Calculated properties

Calculations on a freestanding (100) thin film (t = 3.08 nm) of TaN (space group Fm-3m) (14-layer slab at 300 K, current in the [011] direction, from site projections within atomic spheres) with r²SCAN (remark: partly reconstructed from the ideal cut) yield a share of the ballistic conductance (layer 1 from the top, Ta/N) of 6.7 %, a share of the ballistic conductance (layer 2 from the top, Ta/N) of 7.2 %, a share of the ballistic conductance (layer 3 from the top, Ta/N) of 7.4 %, a share of the ballistic conductance (layer 4 from the top, Ta/N) of 7.1 %, a share of the ballistic conductance (layer 5 from the top, Ta/N) of 7.3 % and a share of the ballistic conductance (layer 6 from the top, Ta/N) of 7.2 %.